Simulation summary

HSE06 predicts that the (100) surface of Ba7In2Se6F8 (C2/m) (ending in Se over Se, BaIn, Ba, F, F and Se, from the bulk band edges) has an ionization potential of 6.50 eV.